Simulation summary

formula; space group; theory; remark; direction-averaged hole mass m_h (harmonic mean) [m₀]
hexagonal Se2Si; P6_222; PBEsol; -; 0.823
rhombohedral Ag6MoO8Si; R3; PBE; doubtful; 3.836